Relaxed structures from a DFT study of randomly placed interstitial O atoms in Mo3Si (Pm-3n); 12.0 per 100 lattice sites

They can include metastable forms, forms that only their symmetry keeps from distorting, and reference structures, such as a clean host or a free molecule. Many lattices were held, and may come from another functional. Learned potentials proposed many of the starting structures, and made any amorphous part.

A periodic cell (144 Mo, 23 O and 48 Si atoms), relaxed in PBEsol with the lattice free:
215
Lattice="-0.0945 -9.8927 -9.8603 0.0985 -10.0633 10.0312 -14.8257 0.0027 -0.145" pbc="T T T"
Si -14.867 -9.882 -9.983
Mo -3.972 -10.119 -7.602
Mo -13.737 -9.949 -7.525
Mo -11.258 -9.932 -7.52
Mo -8.832 -9.92 -7.453
Si -7.743 -7.558 -7.523
Si -7.634 -12.354 -7.438
Si -2.586 -12.376 -7.396
Mo -6.376 -9.957 -7.397
Mo -1.357 -9.987 -7.379
O -2.997 -8.573 -6.686
Mo -10 -7.436 -6.264
Mo -5.087 -12.443 -6.152
Mo -0.103 -12.381 -6.16
Mo -10.062 -12.297 -6.247
Mo -0.121 -7.622 -6.099
Mo -4.769 -7.652 -6.001
Mo -12.444 -8.666 -5.201
Si -10.054 -14.594 -5.07
Mo -12.468 -11.127 -5.077
Mo -12.366 -6.196 -5.098
Mo -12.496 -13.628 -4.99
Mo -7.575 -13.633 -5.033
Mo -7.527 -11.221 -4.986
Mo -2.606 -11.198 -5.035
Si -9.976 -9.909 -5.023
Mo -7.51 -8.757 -4.98
Mo -2.623 -13.624 -4.943
Si -5.032 -10.025 -4.935
Si -0.06 -9.935 -4.897
Mo -7.544 -6.306 -4.915
Mo -2.482 -6.195 -4.865
Si -4.924 -14.785 -4.837
Si -14.761 -14.714 -4.66
Mo -2.442 -8.724 -4.704
Si -4.812 -5.214 -4.614
Mo -9.973 -7.457 -3.803
Mo -9.985 -12.388 -3.746
Mo -5.067 -12.428 -3.704
Mo -0.086 -12.27 -3.728
Mo -4.965 -7.561 -3.633
Mo -0.06 -7.501 -3.618
O -11.424 -16.623 -3.109
Si -12.309 -7.593 -2.869
Mo -13.619 -4.787 -2.823
Mo -6.301 -14.875 -2.695
Mo -11.255 -9.837 -2.746
Mo -8.685 -5.045 -2.665
Mo -11.119 -4.923 -2.697
Mo -8.654 -15.085 -2.624
Mo -11.334 -14.621 -2.55
Si -2.673 -12.35 -2.632
Si -12.404 -12.263 -2.646
Mo -6.338 -10.172 -2.593
Mo -13.591 -9.832 -2.601
Si -7.682 -7.422 -2.609
Mo -1.221 -4.914 -2.587
Si -12.347 -2.51 -2.587
Mo -1.392 -14.998 -2.472
Mo -3.771 -14.911 -2.517
Si -7.496 -12.52 -2.516
Mo -3.726 -10.057 -2.494
Mo -8.7 -10.042 -2.546
Mo -1.357 -9.986 -2.535
Si -2.47 -7.322 -2.458
Mo -6.184 -4.941 -2.492
Mo -13.675 -14.69 -2.384
Mo -3.683 -4.864 -2.389
Si -7.609 -2.8 -2.38
Si -2.607 -17.166 -2.113
O -6.283 -8.204 -1.914
O -12.741 -6.335 -1.773
O -1.595 -13.117 -1.477
Mo -14.641 -12.054 -1.44
Mo -14.773 -2.534 -1.38
Mo -9.945 -2.52 -1.354
Mo -9.894 -7.528 -1.279
Mo -14.567 -7.26 -1.273
Mo -14.763 -17.411 -1.164
Mo -9.771 -12.631 -1.249
Mo -4.945 -12.452 -1.214
Mo -4.894 -2.436 -1.25
Mo -9.778 -17.779 -1.088
Mo -4.985 -17.254 -1.109
O -10.505 -15.816 -1.07
O -10.377 -10.666 -1.07
Mo -4.761 -7.079 -1.065
O -0.635 -9.073 -0.816
O -5.959 -15.344 -0.738
O -4.319 -9.079 -0.738
O -0.983 -4.433 -0.63
O -14.301 -13.822 -0.469
Si -9.879 -5.156 -0.419
Mo -7.434 -13.754 -0.102
Mo -7.492 -8.762 -0.073
Mo -12.408 -3.723 -0.101
Mo -7.479 -3.722 -0.082
Mo -12.386 -1.269 -0.118
Mo -2.302 -1.175 -0.083
Si -9.903 -0.107 -0.104
Si -5.024 -19.5 0.01
Mo -12.265 -13.582 0.006
Mo -7.417 -11.261 0.007
Mo -12.204 -11.164 0.033
Mo -2.44 -8.596 0.041
Mo -7.501 -6.198 -0.025
Mo -2.266 -6.118 0.017
Si -5.003 -4.799 -0.032
Mo -2.701 -3.543 0.042
Mo -7.485 -1.264 -0.035
Mo -7.469 -18.761 0.148
Mo -12.352 -18.737 0.066
Mo -2.405 -18.639 0.133
Mo -7.577 -16.358 0.114
Mo -12.331 -16.192 0.054
Mo -12.32 -8.699 0.115
Mo -2.482 -16.162 0.205
Si -9.775 -14.834 0.157
Mo -2.418 -11.264 0.197
Si -5.051 -10.294 0.228
Si -14.591 -10.084 0.183
Mo -12.293 -6.309 0.242
Si -14.558 -5.098 0.224
Mo -2.505 -13.666 0.31
Si -9.717 -9.819 0.281
Si -0.058 -15.301 0.381
Si -4.697 -14.842 0.353
O -4.294 -1.017 0.372
O -10.125 -4.439 1.116
Mo -9.924 -2.415 1.128
Mo -14.747 -12.464 1.223
Mo -4.787 -7.053 1.247
Mo -9.971 -17.566 1.345
Mo -9.829 -12.465 1.291
Mo -14.747 -7.508 1.35
Mo -9.948 -7.51 1.281
Mo -5.211 -2.606 1.321
Mo -0.006 -2.415 1.259
Mo -4.959 -17.377 1.393
Mo -4.953 -12.533 1.364
Mo 0.002 -17.595 1.514
Mo -6.355 -14.857 2.272
Mo -6.315 -4.827 2.301
Si -12.371 -17.515 2.441
Mo -11.113 -14.989 2.438
Mo -13.482 -14.896 2.377
Si -7.415 -12.489 2.397
O -6.105 -8.043 2.431
Si -2.415 -7.466 2.446
Si -7.698 -7.4 2.369
Mo -3.729 -4.872 2.386
Mo -1.398 -4.866 2.399
Si -12.417 -2.523 2.373
Si -2.35 -17.183 2.536
Mo -8.701 -14.991 2.494
Si -12.28 -12.48 2.477
Mo -13.474 -10.064 2.514
Mo -3.592 -10.056 2.475
Mo -11.047 -10.012 2.526
Mo -13.633 -5.007 2.527
Mo -8.658 -4.98 2.492
Mo -1.247 -14.843 2.604
Si -2.42 -12.452 2.639
Mo -6.112 -10.14 2.582
Mo -8.581 -10.002 2.566
Mo -1.147 -10.008 2.564
Si -12.289 -7.562 2.629
Mo -11.279 -5.089 2.67
Mo -3.672 -14.979 2.76
O -6.214 -16.762 3.051
Mo -9.825 -12.537 3.708
Mo -14.766 -12.447 3.662
Mo -4.814 -12.44 3.831
Mo -14.666 -7.697 3.751
Mo -9.844 -7.588 3.771
O -5.525 -5.961 3.823
Mo -4.682 -7.834 3.898
O -0.472 -5.736 4.042
O -14.135 -15.793 4.103
O -5.389 -14.458 4.054
Mo -7.429 -11.421 4.814
Si -9.885 -15.042 4.934
Mo -7.439 -13.854 4.878
Mo -12.265 -13.702 4.932
Si -14.72 -10.062 4.918
Mo -2.429 -8.741 4.858
Mo -7.283 -6.397 4.893
Mo -2.407 -6.271 4.889
Mo -12.264 -11.302 4.956
Mo -2.371 -11.232 5.035
Si -9.813 -10.126 4.967
Si -4.831 -10.102 5.043
Mo -12.28 -8.853 4.958
Mo -7.304 -8.904 5.031
Mo -12.401 -6.289 5.008
Mo -2.414 -13.715 5.125
Si -0.103 -14.656 5.193
O -9.285 -6.214 5.434
Mo -9.836 -12.609 6.18
Mo -14.732 -12.404 6.206
Mo -14.681 -7.62 6.255
Mo -4.861 -7.558 6.299
Mo -4.782 -12.449 6.355
Mo -9.682 -7.99 6.38
O -6.832 -11.573 6.784
O -1.892 -8.568 6.82
Mo -13.435 -10.165 7.442
Mo -8.5 -10.205 7.44
Si -2.393 -12.421 7.492
Mo -10.971 -10.186 7.474
Mo -3.53 -9.931 7.494
Si -12.412 -7.823 7.546
Si -7.29 -7.693 7.468
Mo -5.913 -9.907 7.59
Mo -0.968 -10.198 7.655

A periodic cell (144 Mo, 23 O and 48 Si atoms), relaxed in PBEsol with the lattice free:
215
Lattice="4.9349 -9.9544 4.9499 14.9357 4.9983 -0.089 -0.0713 4.9451 14.8571" pbc="T T T"
O 10.737 3.734 0.363
Mo 15.039 2.541 1.111
Mo 9.751 2.267 1.397
O 11.826 1.645 1.48
Mo 13.777 0.168 2.018
Mo 16.149 0.057 2.313
Mo 1.243 -0.136 2.405
Mo 13.597 5.001 2.409
Si 2.449 -2.509 2.497
Mo 3.729 -0.063 2.481
Si 7.464 2.383 2.513
Mo 6.198 -0.068 2.568
Mo 8.671 -0.115 2.656
Mo 11.114 -0.025 2.661
Si 12.548 2.701 2.652
Si 7.568 -2.388 2.857
O 12.78 -1.265 3.129
Mo 14.937 -2.429 3.579
Mo 5.022 2.452 3.63
Mo 14.921 2.552 3.588
Mo 9.915 -2.685 3.715
Mo 9.885 2.54 3.72
Mo 4.888 -2.422 3.765
Mo 2.186 1.357 4.609
Si 4.847 -5.055 4.695
Si 14.832 -4.796 4.744
Si 15.24 0.162 4.698
Si 10.243 -4.981 4.774
Mo 17.308 -3.657 4.787
Mo 17.347 -1.252 4.812
Si 14.835 5.022 4.848
Mo 12.451 -3.824 4.935
Mo 2.467 -3.62 4.892
Mo 2.45 -1.218 4.94
Si 5.156 -0.02 4.926
Si 10.038 0.217 4.932
Mo 7.424 1.263 4.946
Mo 7.512 3.71 4.879
Mo 12.358 3.893 4.932
Mo 7.683 -8.791 4.965
Mo 12.471 -6.333 4.954
Mo 7.052 -6.158 5.007
Si 19.661 -4.71 5.038
Mo 7.28 -3.737 4.96
Mo 12.311 1.488 4.987
Mo 12.16 -1.427 5.115
Mo 7.475 -1.283 5.138
O 13.613 -0.055 5.172
O 9.072 -6.036 5.395
O 3.751 0.685 5.75
Mo 10.177 -7.664 6.136
Mo 4.82 -7.433 6.143
Mo 14.843 -2.572 6.088
O 9.292 -0.861 6.066
Mo 14.848 2.578 6.09
O 4.47 -4.239 6.187
Mo 9.908 -2.858 6.187
Mo 5.13 -2.28 6.219
Mo 4.943 2.519 6.218
Mo 9.919 2.631 6.161
Mo 8.731 5.173 7.131
Si 7.751 -7.54 7.185
Mo 8.514 -5.161 7.185
Si 7.247 2.462 7.232
Si 2.381 2.933 7.247
Si 17.255 -2.577 7.282
Si 2.179 -2.21 7.327
Mo 16.02 -0.116 7.261
Mo 13.529 -0.036 7.256
Mo 11.098 5.122 7.277
Mo 13.592 5.077 7.315
Mo 11.22 -5.101 7.403
Mo 13.602 -5.018 7.377
Mo 16.084 -4.926 7.437
Si 12.354 -2.581 7.395
Mo 1.027 0.023 7.375
Si 12.392 2.725 7.374
Mo 6.075 -4.786 7.518
Si 7.379 -2.519 7.519
Mo 8.626 0.427 7.527
Mo 11.241 0.49 7.469
Mo 3.377 -5.277 7.553
Mo 3.848 -0.141 7.641
Mo 6.272 0.057 7.581
O 6.181 -8.062 7.726
O 2.487 1.33 7.811
O 3.368 -3.269 7.987
O 7.761 3.752 8.241
Mo 14.835 -2.479 8.524
O 10.026 -0.807 8.453
Mo 14.856 2.592 8.558
Mo 14.873 7.563 8.601
Mo 9.777 -2.834 8.687
Mo 9.826 2.696 8.698
Mo 4.582 -7.342 8.778
Mo 5.052 -2.334 8.805
Mo 4.957 2.509 8.75
O 8.75 -4.65 9.166
Si 14.562 -0.056 9.601
Mo 12.328 1.305 9.727
Mo 12.296 3.871 9.705
Si 14.899 5.042 9.748
Mo 7.326 -6.163 9.829
Si 14.85 -4.881 9.772
Mo 12.385 -3.726 9.787
Mo 17.289 -3.568 9.833
Mo 12.312 -1.244 9.789
Mo 17.595 1.453 9.776
Si 9.957 5.077 9.817
Mo 12.42 6.279 9.779
Si 4.906 -4.956 9.942
Mo 2.456 1.291 9.889
Mo 2.43 3.724 9.885
Si 10.186 -5.2 9.967
Mo 7.226 -3.555 10.042
Mo 7.394 -1.165 9.986
Mo 17.253 -1.198 10.007
Mo 2.481 -1.148 10.003
Si 4.987 0.051 10.006
Si 9.879 0.177 9.983
Mo 7.439 1.304 10.055
Mo 7.426 3.672 10.291
O 15.964 0.513 10.571
O 6.122 5.404 10.662
Mo 14.802 -2.399 10.979
Mo 15.107 2.366 11.031
Mo 14.992 7.467 11.034
Mo 9.88 -2.446 11.098
Mo 4.803 -7.368 11.177
Mo 4.899 -2.419 11.212
Mo 4.923 2.446 11.209
Mo 9.915 2.549 11.158
O 13.26 3.146 11.415
O 8.199 6.487 11.471
Si 12.35 -2.425 12.146
Mo 11.076 5.034 12.242
Mo 16.142 4.997 12.23
Mo 13.692 5.054 12.187
Si 12.536 7.5 12.171
Mo 8.655 -4.893 12.302
Mo 11.099 -4.847 12.252
Si 17.358 -2.455 12.328
Mo 8.694 -0.022 12.329
Mo 11.136 0.004 12.3
Mo 13.59 -0.019 12.301
Mo 18.586 0.087 12.301
Si 2.535 2.417 12.348
Mo 3.693 4.861 12.328
Mo 6.081 -4.839 12.374
Si 7.405 -2.447 12.369
Mo 3.703 -0.002 12.399
Mo 6.19 -0.02 12.399
Si 17.404 2.549 12.356
Mo 16.061 -0.115 12.514
Si 7.42 2.373 12.533
Si 12.18 2.357 12.504
Mo 8.681 4.759 12.579
Mo 6.161 4.699 12.668
Mo 14.842 -2.569 13.361
Mo 9.888 -2.448 13.517
Mo 14.946 2.494 13.54
Mo 10.195 7.405 13.537
Mo 15.095 7.503 13.461
Mo 4.916 -2.458 13.627
Mo 9.867 2.384 13.647
Mo 4.927 2.4 13.679
O 0.877 4.405 14.063
O 11.065 5.39 14.304
Mo 12.466 -3.556 14.443
O 15.581 -1.05 14.538
Mo 12.86 6.39 14.515
Si 9.685 -5.066 14.649
Mo 12.351 -1.216 14.636
Si 15.005 5.009 14.634
Mo 12.65 8.734 14.551
Mo 7.42 -3.763 14.721
Mo 7.549 1.019 14.722
Mo 12.466 3.738 14.685
Si 4.952 -4.919 14.815
Mo 7.443 -1.32 14.768
Mo 17.597 -1.161 14.827
Si 9.926 -0.085 14.808
Si 4.903 -0.047 14.817
Mo 12.323 1.313 14.834
Mo 17.426 1.312 14.782
Mo 17.366 3.754 14.753
Si 14.6 0.312 14.885
Mo 2.491 1.199 14.857
Mo 2.598 3.636 14.891
Mo 7.473 6.062 14.935
Mo 7.34 3.592 14.977
Si 4.949 4.841 14.952
Si 9.646 4.692 15.083
Mo 9.934 -2.562 15.96
Mo 4.878 -2.457 16.049
Mo 14.96 -2.443 16.023
Mo 14.902 2.579 15.984
Mo 9.935 2.385 16.13
Mo 4.763 2.435 16.22
O 6.742 2.007 16.291
Si 7.247 -2.553 17.01
Mo 6.196 -4.91 17.115
Mo 11.083 -0.186 17.234
Mo 8.636 -0.076 17.222
Mo 6.109 -0.044 17.237
Mo 16.155 0.072 17.239
Mo 18.612 0.078 17.163
Si 17.326 2.531 17.213
Mo 13.647 -0.087 17.277
Mo 3.63 -0.03 17.273
Si 12.273 2.153 17.255
Si 12.401 -2.384 17.507
Mo 10.088 -2.8 18.439
Mo 4.78 -2.497 18.516
O 8.059 -2.301 18.491

A periodic cell (144 Mo, 23 O and 48 Si atoms), relaxed in PBEsol with the lattice free:
215
Lattice="4.9617 -9.9845 4.9701 14.9273 4.9785 -0.0701 -0.0542 4.9304 14.8406" pbc="T T T"
Mo 15.066 2.518 1.138
Mo 9.754 2.283 1.419
O 11.82 1.649 1.499
Mo 13.788 0.141 2.05
Mo 16.146 0.014 2.344
Mo 1.265 -0.178 2.426
Mo 13.604 4.968 2.423
Si 2.503 -2.549 2.5
Mo 3.762 -0.103 2.504
Si 7.47 2.378 2.525
Mo 6.21 -0.074 2.569
Mo 8.665 -0.123 2.671
Mo 11.095 -0.014 2.686
Si 12.562 2.676 2.678
Si 7.575 -2.496 2.888
O 12.737 -1.25 3.139
Mo 14.969 -2.49 3.628
Mo 5.033 2.425 3.635
Mo 14.936 2.506 3.619
Mo 9.924 -2.671 3.734
Mo 4.937 -2.492 3.748
Mo 9.876 2.53 3.756
Mo 2.186 1.337 4.62
Si 4.858 -5.091 4.721
Si 15.253 0.087 4.733
Si 10.231 -4.976 4.784
Si 14.829 -4.846 4.787
Mo 17.327 -3.703 4.828
Mo 2.471 -3.644 4.889
Mo 17.37 -1.296 4.852
Mo 2.475 -1.245 4.937
Si 5.154 -0.068 4.932
Mo 7.52 3.692 4.899
Si 14.831 4.981 4.863
Mo 7.651 -8.893 5.005
Mo 12.484 -6.334 4.972
Mo 7.067 -6.21 5.049
Mo 7.308 -3.785 5.007
Mo 12.454 -3.839 4.969
Si 10.027 0.208 4.955
Mo 7.417 1.235 4.958
Mo 12.311 1.461 5.012
Mo 12.349 3.859 4.956
Si 19.695 -4.792 5.057
Mo 12.177 -1.46 5.128
Mo 7.486 -1.31 5.134
O 13.617 -0.077 5.185
O 15.708 -6.254 5.339
O 9.107 -6.101 5.371
O 3.78 0.71 5.75
Mo 14.866 -2.613 6.125
O 9.295 -0.892 6.082
Mo 14.858 2.538 6.108
Mo 10.213 -7.705 6.166
Mo 4.85 -7.487 6.15
O 4.557 -4.292 6.233
Mo 9.917 -2.889 6.218
Mo 5.141 -2.314 6.217
Mo 4.977 2.511 6.219
Mo 9.886 2.601 6.222
Si 7.786 -7.613 7.207
Mo 8.569 -5.237 7.192
Si 2.368 2.918 7.236
Mo 8.697 5.086 7.204
Si 17.277 -2.629 7.321
Si 2.207 -2.227 7.32
Mo 16.039 -0.158 7.305
Mo 13.565 -0.078 7.273
Si 7.318 2.513 7.261
Mo 13.598 5.034 7.337
Mo 11.103 5.068 7.302
Mo 11.241 -5.142 7.426
Mo 13.629 -5.055 7.411
Si 12.373 -2.617 7.425
Mo 1.04 0.002 7.357
Si 12.423 2.663 7.396
Mo 16.105 -4.979 7.483
Si 7.39 -2.545 7.533
Mo 8.648 0.421 7.536
Mo 11.268 0.409 7.455
Mo 3.419 -5.316 7.562
Mo 6.123 -4.819 7.556
Mo 3.866 -0.156 7.624
Mo 6.294 0.06 7.572
O 6.212 -8.13 7.754
O 2.497 1.312 7.792
O 3.389 -3.297 7.974
O 7.362 3.919 8.276
O 10.013 -0.842 8.448
Mo 14.852 -2.537 8.561
Mo 14.877 2.547 8.582
Mo 14.872 7.528 8.609
Mo 9.794 -2.869 8.706
Mo 4.93 2.494 8.746
Mo 9.969 2.598 8.732
Mo 4.615 -7.379 8.783
Mo 5.059 -2.349 8.805
O 8.757 -4.672 9.172
Si 14.597 -0.13 9.634
Mo 7.356 -6.203 9.841
Si 14.86 -4.943 9.838
Mo 12.39 -3.776 9.814
Mo 12.337 -1.293 9.819
Mo 12.378 1.233 9.758
Mo 17.585 1.4 9.772
Mo 12.362 3.801 9.754
Si 9.98 5.012 9.8
Si 14.92 5.027 9.758
Mo 12.434 6.228 9.804
Si 10.195 -5.267 9.932
Si 4.911 -4.994 9.945
Mo 17.309 -3.631 9.867
Mo 2.477 1.278 9.871
Mo 2.432 3.718 9.854
Mo 17.253 -1.259 10.021
Mo 2.494 -1.163 9.988
Mo 7.405 -1.194 9.992
Si 5.005 0.03 9.99
Si 9.922 0.105 10.008
Mo 7.506 1.258 10.041
Mo 7.227 -3.589 10.052
Mo 7.632 3.59 10.292
O 6.293 5.144 10.489
O 15.972 0.472 10.614
Mo 14.819 -2.49 11.015
Mo 15.101 2.324 11.025
Mo 15.003 7.46 11.048
Mo 9.873 -2.443 11.117
Mo 4.827 -7.412 11.184
Mo 4.904 -2.445 11.208
Mo 4.934 2.428 11.173
Mo 9.978 2.482 11.193
O 13.324 3.193 11.526
O 8.165 6.48 11.466
Mo 11.046 -4.801 12.19
Si 12.368 -2.466 12.163
Mo 16.166 4.986 12.243
Mo 13.747 5.095 12.243
Si 12.551 7.482 12.182
Mo 8.643 -4.915 12.324
Mo 11.141 -0.058 12.346
Mo 13.599 -0.065 12.336
Mo 18.586 0.029 12.312
Si 2.559 2.416 12.332
Mo 3.728 4.862 12.293
Mo 11.107 4.975 12.267
Mo 6.084 -4.876 12.367
Si 7.413 -2.469 12.371
Si 17.381 -2.53 12.355
Mo 3.723 -0.022 12.388
Mo 6.191 -0.039 12.394
Mo 8.689 -0.041 12.369
Si 17.398 2.507 12.358
Mo 16.071 -0.192 12.541
Si 7.446 2.344 12.529
Si 12.225 2.288 12.504
Mo 8.771 4.769 12.52
Mo 6.172 4.733 12.561
Mo 14.88 -2.644 13.392
Mo 10.21 7.387 13.542
Mo 15.156 7.54 13.492
Mo 4.923 -2.49 13.619
Mo 9.875 -2.48 13.567
Mo 4.943 2.388 13.637
Mo 14.96 2.439 13.56
Mo 9.909 2.352 13.674
O 1.08 4.531 14.089
O 11.129 5.35 14.319
Mo 12.499 -3.566 14.447
Mo 12.902 6.384 14.536
O 15.587 -1.121 14.581
Mo 12.675 8.714 14.551
Si 9.686 -5.026 14.704
Mo 7.395 -3.794 14.718
Mo 12.347 -1.262 14.668
Mo 12.501 3.702 14.697
Si 15.032 4.972 14.656
Si 4.956 -4.966 14.791
Mo 7.419 -1.337 14.763
Mo 17.607 -1.243 14.846
Si 4.929 -0.087 14.824
Si 9.904 -0.091 14.83
Mo 7.463 1.015 14.759
Mo 2.533 1.136 14.849
Mo 17.436 1.24 14.797
Mo 12.352 1.277 14.846
Mo 7.398 3.7 14.796
Mo 17.38 3.676 14.764
Si 14.62 0.257 14.904
Mo 2.677 3.53 14.92
Si 4.971 4.83 14.918
Mo 7.51 6.108 14.887
Si 9.698 4.709 15.102
Mo 4.903 -2.51 16.046
Mo 9.865 -2.531 16.007
Mo 14.919 2.527 16.004
Mo 14.982 -2.522 16.064
Mo 9.982 2.375 16.131
Mo 4.889 2.327 16.188
O 6.904 2.319 16.163
Si 7.296 -2.595 17.003
Mo 6.203 -4.954 17.085
Mo 11.09 -0.191 17.25
Mo 8.61 -0.074 17.213
Mo 18.646 0.012 17.188
Si 17.345 2.461 17.224
Mo 3.65 -0.084 17.27
Mo 6.122 -0.143 17.269
Mo 13.663 -0.138 17.294
Mo 16.174 0.006 17.257
Si 12.322 2.126 17.265
Si 12.373 -2.412 17.502
Mo 10.076 -2.825 18.468
Mo 4.79 -2.543 18.514
O 8.025 -2.427 18.538

A periodic cell (144 Mo, 23 O and 48 Si atoms), relaxed in PBEsol with the lattice free:
215
Lattice="0.0209 -9.8987 -9.9296 0.0633 -9.9407 9.9717 -14.9044 -4.8968 -0.0215" pbc="T T T"
O -4.522 -10.627 -9.081
Mo -9.893 -12.373 -8.728
O -6.217 -11.691 -7.727
Mo -8.695 -15.051 -7.525
Mo -13.696 -14.737 -7.522
Si -7.645 -12.638 -7.518
Si -2.49 -12.405 -7.458
Si -12.46 -12.27 -7.511
Mo -1.266 -9.854 -7.442
Mo -3.654 -9.771 -7.382
Mo -6.279 -9.678 -7.386
Mo -11.301 -14.607 -7.344
Mo -9.848 -12.567 -6.266
Mo -4.891 -12.364 -6.264
Mo -0.033 -7.432 -6.18
Mo -0.038 -12.386 -6.145
O -10.71 -10.95 -5.378
Mo -7.668 -16.058 -5.16
Si -4.724 -14.635 -5.132
Mo -7.481 -13.586 -5.07
Mo -12.614 -13.493 -5.136
Mo -2.439 -11.099 -5.067
Si -4.957 -9.893 -5.11
Si 0.009 -9.894 -5.104
Si -14.842 -19.721 -4.972
Mo -12.406 -15.969 -4.978
Si -9.955 -14.846 -5.001
Mo -2.349 -13.608 -5.039
Mo -7.458 -11.122 -4.974
Mo -7.325 -8.628 -4.986
Mo -2.465 -8.602 -5.034
Mo -2.545 -6.138 -4.959
Mo -12.412 -18.514 -4.924
Mo -12.65 -10.919 -4.773
Si -9.676 -9.674 -4.837
Si -0.114 -4.762 -4.614
O -5.699 -15.924 -4.491
Mo -4.91 -12.406 -3.857
Mo -9.934 -17.288 -3.726
Mo -14.807 -17.216 -3.722
Mo -9.72 -7.408 -3.722
Mo -4.908 -7.389 -3.72
Mo -0.052 -7.382 -3.717
Mo -9.823 -12.447 -3.6
O -6.429 -17.981 -3.366
Mo -4.49 -17.18 -3.376
O -11.883 -13.259 -3.234
Mo -3.752 -9.944 -2.935
Si -2.287 -12.466 -2.767
Mo -6.221 -9.869 -2.757
Mo -1.022 -9.843 -2.784
O -13.392 -21.573 -2.656
Mo -6.016 -14.809 -2.567
Mo -13.56 -14.715 -2.631
Si -7.353 -12.437 -2.605
Si -2.405 -7.365 -2.584
Mo -8.71 -19.868 -2.478
Mo -11.113 -19.68 -2.455
Mo -13.546 -19.577 -2.49
Si -12.383 -17.157 -2.538
Mo -8.525 -14.91 -2.532
Mo -3.512 -14.749 -2.506
Mo -1.086 -14.746 -2.451
Mo -8.659 -9.909 -2.534
Si -7.342 -7.413 -2.527
Mo -6.196 -4.977 -2.534
Si -2.175 -17.268 -2.421
Mo -10.935 -14.932 -2.424
Mo -11.134 -9.869 -2.394
Mo -13.669 -9.795 -2.376
Mo -3.689 -5.183 -2.373
Si -7.639 -17.321 -2.327
Mo -1.243 -4.984 -2.317
Si -12.499 -12.046 -2.193
Si -12.614 -7.52 -2.123
O -2.52 -8.879 -1.698
O -3.03 -11.447 -1.602
Mo -4.857 -12.507 -1.296
Mo -9.771 -12.419 -1.258
Mo -9.709 -7.481 -1.272
Mo -4.969 -7.41 -1.277
Mo -14.744 -22.133 -1.203
Mo -9.993 -17.344 -1.208
Mo -14.804 -17.248 -1.204
Mo -14.826 -12.257 -1.222
Mo -0.014 -2.491 -1.192
Mo -4.621 -17.176 -1.108
O -5.125 -10.475 -1.101
O -0.941 -10.512 -0.799
Mo -7.057 -11.036 -0.36
Si -5.141 -19.505 -0.277
Si -9.89 -4.773 -0.276
Mo -7.469 -21.109 -0.165
Mo -12.445 -18.436 -0.193
Mo -7.346 -15.986 -0.164
Si -14.685 -24.429 -0.074
Mo -7.462 -18.661 -0.092
Mo -2.12 -16.065 -0.065
Si -5.22 -14.646 -0.118
Si -9.96 -9.862 -0.125
Mo -7.249 -8.6 -0.091
Mo -7.339 -6.177 -0.072
Mo -12.509 -6.05 -0.069
Mo -7.477 -3.764 -0.082
Mo -2.763 -1.23 -0.082
Mo -12.286 -23.413 0.011
Si -9.87 -19.849 0.045
Si -14.781 -19.648 0.025
Mo -2.329 -18.47 0.028
Mo -12.426 -15.984 -0.027
Si -9.925 -14.865 0.032
Mo -7.534 -13.556 -0.044
Mo -12.327 -13.54 0.035
Si -4.911 -5.067 -0.019
Mo -12.271 -20.951 0.071
Si -14.66 -14.611 0.13
Mo -2.359 -13.564 0.117
Mo -12.345 -11.042 0.126
Si -14.845 -9.83 0.063
Mo -12.364 -8.602 0.145
Mo -2.43 -6.203 0.113
Mo -2.387 -3.753 0.052
Mo -2.429 -8.57 0.34
O -0.764 -1.13 0.263
Mo -2.45 -11.225 0.408
Si -4.719 -9.757 0.41
O -4.081 -15.756 0.518
O -8.823 -10.89 0.731
Mo -4.909 -2.758 0.987
Mo -9.51 -7.607 1.051
O -10.342 -5.743 1.092
Mo -14.803 -22.196 1.245
O -8.168 -17.211 1.22
Mo -10.169 -17.371 1.301
Mo -4.935 -12.489 1.253
Mo -14.857 -12.293 1.258
Mo -4.9 -7.373 1.269
Mo -5.034 -17.427 1.432
Mo -10.013 -12.493 1.364
Mo 0.051 -12.346 1.351
Mo -14.807 -7.517 1.356
O -11.931 -18.429 1.814
O -11.329 -7.925 1.998
Mo -13.523 -19.69 2.35
Mo -1.323 -14.841 2.36
Si -7.395 -12.814 2.372
Mo -6.233 -4.99 2.406
Mo -8.597 -19.845 2.546
Si -2.415 -17.344 2.508
Mo -6.207 -14.973 2.537
Mo -11.208 -14.883 2.51
Mo -3.727 -14.895 2.547
Mo -13.673 -14.733 2.5
Si -12.426 -12.385 2.512
Mo -6.082 -9.799 2.483
Si -7.374 -7.512 2.463
Mo -3.695 -4.971 2.463
Mo -1.203 -4.954 2.509
Mo -8.764 -14.922 2.551
Mo -13.685 -9.931 2.562
Mo -11.265 -9.944 2.615
Mo -1.17 -9.859 2.588
Mo -8.912 -9.823 2.585
Si -2.443 -7.372 2.645
Mo -10.984 -20.036 2.712
Si -7.346 -17.321 2.745
Si -12.563 -17.055 2.723
Si -2.455 -12.417 2.657
Mo -3.62 -9.931 2.654
Si -12.7 -7.171 2.7
O -7.486 -11.195 2.861
O 0.044 -15.34 3.741
Mo -4.918 -12.525 3.691
Mo -9.995 -7.413 3.735
Mo 0.02 -7.443 3.739
Mo -4.988 -7.32 3.658
Mo -9.835 -17.327 3.848
Mo -4.852 -17.334 3.811
Mo -10.004 -12.476 3.757
Mo -0.014 -12.318 3.78
Mo -12.514 -15.937 4.93
Mo -12.408 -13.571 4.938
Mo -7.615 -11.176 4.95
Mo -12.394 -11.075 4.927
Si -5.167 -10.249 4.88
Mo -7.656 -8.665 4.919
Mo -7.359 -16.095 5.028
Si -9.894 -14.858 4.97
Si -4.954 -14.91 4.973
Mo -7.445 -13.639 4.978
Mo -2.487 -13.619 5.016
Mo -2.436 -11.104 5.016
Si -10.004 -9.882 5.029
Si 0.014 -9.903 5.039
Mo -2.428 -8.688 5.028
Mo -2.341 -6.155 5.003
Mo -12.502 -18.528 5.09
O -4.507 -8.689 5.103
Mo -5.143 -12.385 6.094
Mo -0.023 -7.457 6.106
Mo -9.905 -12.414 6.211
Mo 0.013 -12.346 6.29
O -11.639 -16.886 6.531
O -3.474 -13.158 7.029
Mo -11.049 -14.975 7.44
Mo -8.586 -14.879 7.409
Si -7.43 -12.447 7.412
Mo -6.253 -10.059 7.357
Mo -13.653 -14.821 7.493
Si -12.071 -12.686 7.49
Mo -1.209 -9.811 7.49
Si -2.191 -12.168 7.587
Mo -3.702 -9.921 7.562
Mo -4.998 -12.607 8.614
Mo -9.851 -12.337 8.679
